Q: What does DFT (r2SCAN) give for a Zn atom (bonded to 4 O at 1.91 to 2.16 Å) in InGaZnO₄ (amorphous, quench rate = 270 K/ps) (defect-free, quenched sample 5) (remark: such values missed their lab check; a learned potential made the glass)?
A: The zinc-67 quadrupolar coupling C_Q is 18.7 MHz and the η_Q is 0.02.